compound & space group & system & functional & remark & result \\
\hline
amorphous InGaZnO_x (In/Ga/Zn molar ratio 3/2/1) & - & Ga atom (bonded to 5 O; 3.32 Å from the defect) at an O vacancy holding one H (charge -1; as H on metal; the missing O was bonded to 2 In and 1 Ga; nearest metals Ga at 1.7 Å, In at 1.8 Å, In at 2.2 Å, Ga at 3.1 Å and Ga at 3.4 Å) & r2SCAN meta-GGA & such values missed their lab check; a learned potential made the glass; it may ionize in a larger cell; metals trap two of the electrons, and in HSE06 such forms are almost never as stable as charge +1 & ⁷¹Ga quadrupole coupling C_Q (eQV_zz/h) 16.2 MHz; electric field gradient asymmetry parameter 0.79 \\
germanium & - & B–vacancy defect pair (B(Ge)–Vac(Ge)), total magnetization (μB): 0 for q = -1, 1 for q = -2 & DD-r2SCAN & the spin is unsure; the pair isn't bound at some charges; depends on the cell's size & mass-weighted displacement ΔQ between charge states -1 and -2 1.72 amu^½ Å; maximum ionic displacement between the -1 and -2 charge states 0.08 Å \\
an NbOI2-type monolayer of HfOBr2 & - & in a form with no polar shift, on the polar form's lattice & DFT-LDA & not checked against measurements; it has no polar well & relative energy (polar phase set to zero) 0.0 meV per 8-atom cell \\
a-CaMgSi2O6 & - & one H2 molecule, static geometry at the minimum-energy site of one simulation cell, centre 2.56 Å from the closest atom of the guest-free glass, closest contact H···O = 2.37 Å & r2SCAN+rVV10 & a learned potential made the glass & highest harmonic normal-mode frequency of the gas species with the glass network fixed 4320 1/cm; 2nd highest harmonic frequency from the guest-only partial Hessian 610 1/cm; harmonic wavenumber ν̃ of the 3rd highest guest mode in a rigid glass matrix 490 1/cm; 4th largest harmonic wavenumber of the guest species with the host immobilized 430 1/cm; 5th largest harmonic wavenumber of the guest species with the host immobilized 380 1/cm; 6th largest harmonic wavenumber of the guest species with the host immobilized 280 1/cm \\
vapor-phase conversion of Rh(CH2CHCH2)(CO)2 into RhH(CH2CHCH2)(SiH3)(CO)2 via SiH4 oxidative addition & - & - & ωB97X-D3(BJ) & - & q_Hirshfeld(Rh) in the first reactant 0.16 e; length of the reacting Si–H bond in the second reactant 1.48 Å; Mayer bond order in reactant 2 of the Si–H bond involved in the reaction 0.96; q(Si) (Hirshfeld, second reactant) 0.29 e \\
(111) face of bare platinum & - & ordered monolayer of the phosphonic acid C11H23O3P (R-PO(OH)2 → RPO3H* + ½ H2, R = undec-10-enyl), areal density 3.75 nm⁻², 1-molecule supercell & optB88-vdW on rev-vdW-DF2 geometries & not checked against measurements; noisy by about 0.05 eV & bare-substrate work function 6.00 eV \\
bare Al(111) & - & C atom (bonded to H, O and 2 C) of intact adsorbed iPrOH, coverage 0.91 per nm² & r2SCAN on r2SCAN+rVV10 geometries & - & ground-state q_Bader(C) 0.41 e \\
gas-phase reaction AlMeCl2(NCMe) → AlMeCl2 + MeCN & - & NCMe: acetonitrile & a collision-limit estimate on PBE0-D3(BJ) & not checked against measurements & upper bound on log10(k∞/s⁻¹) at 200 °C 6.4; upper bound on log10(k∞/s⁻¹) at 300 °C 8.4; upper bound on log10(k∞/s⁻¹) at 400 °C 9.7 \\
fluorinated bixbyite In2O3(111), with 3.4 F per nm² & - & ligand transfer F* + Si(CH3)4 → CH3* + SiF(CH3)3, which hands CH3 to a top In atom (originally bonded to 3 O and 3 F), 1.78 nm² cell & r2SCAN+rVV10 & not checked against measurements; the reagent may bind far more strongly at the surface's O & binding energy of the reactant on the surface before reaction (negative if bound) -0.39 eV \\
β-Si3N4(0001) with NH2 and NH coverages of 6.0 and 6.0 nm⁻² & - & band of the C-H stretch of CH bonded to two C and Ru (the lower in wavenumber of 2 such; 2 modes per cell) at the reacting site after the step Ru(chd)(CO)3 → Ru(chd)(CO)2* + CO (chd = 1,3-cyclohexadiene), lateral cell size 1.5 nm² & rev-vdW-DF2 & such values missed their lab check in r2SCAN+rVV10; the product may have lower forms & harmonic band position averaged over modes with intensities as weights 3024 1/cm \\
gaseous CuS & - & name: copper monosulfide & binary-encounter-Bethe (BEB) theory on G0W0 levels//ωB97X-D3(BJ) & not checked against measurements & 10 eV total electron ionisation (EI) cross-section 0.233 Å²; 12 eV total electron ionisation (EI) cross-section 0.852 Å²; 15 eV total electron ionisation (EI) cross-section 1.92 Å²; 20 eV total electron ionisation (EI) cross-section 3.34 Å²; 30 eV total electron ionisation (EI) cross-section 5.32 Å²; 50 eV total electron ionisation (EI) cross-section 6.98 Å² \\
beta-Ga2O3 & C2/m & Be on Ga's site next to interstitial H, in its lowest form at each charge & HSE06 hybrid DFT & the supercell may bias an open shell's anisotropy; not checked against measurements & (+1/0) charge transition level above the VBM at -1.5% hydrostatic volume change 0.543 eV; (+1/0) charge transition level above the VBM at +1.5% hydrostatic volume change 0.614 eV; thermodynamic transition level ε(+1/0) relative to the valence band maximum under -2% biaxial strain in the (001) plane 0.380 eV; thermodynamic transition level ε(+1/0) relative to the valence band maximum under +2% biaxial strain in the (001) plane 0.688 eV; (+1/0) charge transition level above the VBM at -1% strain under uniaxial stress along [100] 0.536 eV; (+1/0) charge transition level above the VBM at +1% strain under uniaxial stress along [100] 0.622 eV \\
4H-silicon carbide & P63mc & N–Si defect pair (N(C)–Si(C)), 4H polytype, charge +1, on the C site with 4 Si at 1.89 Å and the C site with 4 Si at 1.88 to 1.90 Å, atom: Si with 4 Si at 2.14 to 2.16 Å, part of the defect & PBEsol ΔSCF on r2SCAN geometries & such values missed their lab check; the frozen core may make Si's shifts 10 to 20% too large & Si 2p BE shift referenced to the mean over Si sites in the pristine host -2.39 eV \\
the reaction Ta(NH)I3* + H* → Ta(NH)I2* + HI* on N-terminated ε-TaN(10-11) & - & - & rev-vdW-DF2 & the barrier may be far too high, as the path may not begin at the reactant's lowest pose & transition-state Ta–I bond length for the bond being broken 4.53 Å; I–H distance in the transition state, forming bond 1.73 Å; ν‡ (magnitude of the imaginary frequency, fixed slab) 601 1/cm; net QTAIM charge on the adsorbate in the transition state -0.41 e; ZPE difference between transition state and initial state -0.08 eV \\
monoclinic zirconium oxide & - & interstitial C atom, spin magnetic moments of 0 and 1 μB in charge states +4 and +3, respectively, metastable in charge state +3 & r2SCAN + one-dimensional multiphonon theory with HSE06 coupling & one charge is never the lowest (negative U); the host also self-traps holes; the repulsion is overstated; such values missed their lab check badly, and real capture can be far faster & hole-capture cross section of the +3 charge state at 300 K, direct multiphonon process 5.6e-22 cm² \\
the reaction H2O* + Cl* → HCl* + OH* on Si/Ti-terminated Ti5Si3(0001) & - & - & harmonic transition-state theory on rev-vdW-DF2 & this method missed its lab check on barriers; the program warned about an electronic state & log10(kf/s⁻¹) at 200 °C, per site at unit coverages 0.4; log10(kf/s⁻¹) at 300 °C, per site at unit coverages 2.6; log10(kf/s⁻¹) at 400 °C, per site at unit coverages 4.1; log₁₀(k_−1/s⁻¹), reverse step, per site with θ = 1 for each reacting adsorbate, T = 300 °C 9.1 \\
SiMe3(NMe2) adsorbed on bare rutile GeO2(110) & - & molecular adsorption, coverage 0.93 nm⁻² & ωB97M-V//r2SCAN+rVV10 & not checked against measurements; depends on the slab's thickness; at best metastable, as a reacted form is lower in r2SCAN+rVV10 & E_slab+ads − E_slab − E_ads,free -1.43 eV \\
iPrOH adsorbed on bare GaN(10-10) & - & molecular adsorption, coverage 1.01 nm⁻² & rev-vdW-DF2//r2SCAN+rVV10 & not checked against measurements; at best metastable, as a reacted form is lower in r2SCAN+rVV10 & E_slab+ads − E_slab − E_ads,free -1.64 eV \\
BN & F-43m & interstitial Fe, charge +1, 1 unpaired electron & r2SCAN meta-GGA & - & distance between Fe and its 5th closest N neighbour 1.98 Å; distance between Fe and its 6th closest N neighbour 2.00 Å \\
Al/Mo-codoped ZrO2 in the antipolar Pbca phase, 12.5 cation% Al and 6.25 cation% Mo & - & relaxed lattice parameters and positions (zero stress), one Zr26Al4Mo2O64 SQS, no configurational averaging & r2SCAN+rVV10 & - & effective coordination number around O 3.2; mean bond length at O sites 2.091 Å \\
bare AlN(10-10) & - & ordered monolayer of the phosphonic acid C12H11O3P (R-PO(OH)2 → RPO3H* + H*, R = biphenyl-4-yl, H* on a surface anion), 3.24 molecules per nm², 1 per cell & rev-vdW-DF2 & not checked against measurements; protons moved, so the layer isn't quite the equation's product & grafting energy per molecule from the vapour onto the ungrafted surface (favourable when negative) -7.14 eV; reaction energy per unit area relative to the uncoated surface and gas-phase molecules (negative = favorable) -23.1 eV/nm² \\
aqueous conversion of [Al(C2H4NO2)(H2O)4]²⁺ (octahedral, singlet, ligand bound by 1 amine N and 1 carboxyl O) to [Al(C2H5NO2)(OH)(H2O)3]²⁺ (trigonal bipyramidal, singlet, ligand bound by 1 carboxyl O, protonated at amine N) & - & balanced by liquid water; ligand, in any protonation state: glycinate & LC-ωPBE-D3(BJ)/SMD//B3LYP-D4 with no outer waters & not checked against measurements & Gibbs energy change under standard-state conditions at 25 °C 25.1 kJ/mol \\
aminated monoclinic HfO2(001), with 3.8 bridging NH2 and 3.8 bridging OH per nm² & - & reaction N-H* + ZnEt2 → N-ZnEt* + C2H6 (first ligand exchange), 1.06 nm² cell & transition-state theory on RPBE//r2SCAN+rVV10 & r2SCAN+rVV10 missed its lab check on barriers & log10 of the barrier-crossing rate in s⁻¹ per vacant site from the gas phase at 100 °C and 1 Torr -23.3; log10 of the barrier-crossing rate in s⁻¹ per vacant site from the gas phase at 200 °C and 1 Torr -18.2; log10 of the barrier-crossing rate in s⁻¹ per vacant site from the gas phase at 300 °C and 1 Torr -14.8; log10 of the barrier-crossing rate in s⁻¹ per vacant site from the gas phase at 400 °C and 1 Torr -12.4 \\
shorted capacitor of (0001)-oriented wurtzite-type GaN with (001)-oriented, RuO2-terminated SrRuO3 electrodes & - & 8 cation planes thick, cubic perovskite SrRuO3 strained to fit the film, single domain, at the interface that the polarization points away from & r2SCAN+rVV10 & not checked against measurements; an electrode reconstructed; an interface reacted & number of contacts from film Ga to electrode Ru, normalized by interface area 5.1 per nm²; minimum distance between Ga in the film and Ru in the electrode 2.93 Å; average Ga–Ru contact length (Ga in the film, Ru in the electrode) 3.04 Å \\
bare wurtzite ZnO(10-10) & - & ordered monolayer of the carboxylic acid C7HF5O2 (R-COOH → RCOO* + H*, R = pentafluorophenyl, H* on a surface anion), 3.98 molecules per nm², 2 per cell & BEEF-vdW on rev-vdW-DF2 geometries & not checked against measurements & grafting energy per molecule from the vapour onto the ungrafted surface (favourable when negative) -2.41 eV \\
Mo vacancy near the interface of amorphous SiO2 on monolayer MoS2 & - & interface 1, 3.1 Å into the single-layer MoS2, bonded to 6 S & HSE06+D3(BJ) & one site in one model; this method missed its lab check & isotropic 95Mo hyperfine parameter at the most spin-polarized atom in charge state +1 15.4 MHz \\
gaseous Cr(CO)4(NMe3)⁻ & - & doublet, anion of: tetracarbonyl(trimethylamine)chromium & ωB97X-D3(BJ) & - & shortest central atom–ligand distance d(Cr–C) 1.808 Å; longest Cr(center)–C(ligand) distance 1.868 Å; distance between the chromium and nitrogen atoms 2.249 Å; smallest C–Cr–C bond angle 85 °; maximum C–Cr–C valence angle 158 °; smallest angle subtended at chromium by its carbon and nitrogen neighbours 93 ° \\
adsorbed I on CH3-precovered (3.8 nm⁻²) Si-terminated PtSi(011) (cell axes ordered b < a < c) & - & simulation cell of 1.58 nm² in the surface plane & rev-vdW-DF2 & this method missed its lab check on clean surfaces & chemisorption or physisorption energy (negative if bound) -2.83 eV; ΔΔE_ads vs. clean surface (positive = weaker binding) -0.10 eV \\
H_i defect in amorphous In-Sn-Zn oxide, cation ratio In:Sn:Zn = 4:1:1 & - & - & HSE06 (relaxed in HSE06) & a learned potential made the glass; not checked against measurements & SD over sites of the lowest one-hop proton transfer barrier to another O, charge state +1 0.22 eV \\
amorphous Ga-Zn-O with Ga:Zn = 2:1 & - & O atom (neighbours Ga at 1.83 Å (which has 4 O), Ga at 1.89 Å (5 O), Zn at 1.94 Å (4 O)), melt-quench model no. 6, without defects, 1 eV smearing, energy calibration from the experimental ZnO peak position & LAK with a full core hole on r2SCAN geometries & not checked against measurements; a learned potential made the glass & O K-edge peak absorption cross section (single peak) 1.19 Mb \\
Si dangling bond (Si_3≡Si•) with added S near the HfO2/Si(001) interface & - & 0.6 Å below the upper HfO2/Si(001) interface (interface 1), in the Si & HISS & one site in one model; a nearby site is lower; a lower state of another sort isn't counted; the site was built around H, so may be tight; a lower structure may be missing; the passivant also bonds to other atoms; the defect moves or rebonds away from this site; not checked against measurements & BE relative to gas-phase atomic S (EF − EV = 0 in Si, positive = favorable binding) 3.77 eV \\
α-cristobalite SiO2(101) with a single-silanol density of 4.9 nm⁻² & - & band of the Si-O stretch of O bonded to Hf and Si (mixed with the Hf-O stretch of O bonded to Hf and Si; one mode per cell) at the reacting site before the step O-HfI3* + NH3 → O-HfI2(NH2)* + HI (earlier: HfI4 binds at O-H and loses I as HI), lateral cell size 1.6 nm² & DFT (PBEsol) & not checked against measurements & out-of-plane IR intensity per cell 400 km/mol \\